Simulation summary

PuGe (Pnma) by PBEsol -> distance from plutonium to the furthest atom in its first coordination sphere 3.376 Å
C2CoPu (Amm2), +2.25% (001) biaxial strain by PBEsol -> distance from plutonium to the furthest atom in its first coordination sphere 3.000 Å, lattice strain Δd/d0 of the (001) planes -1.996 %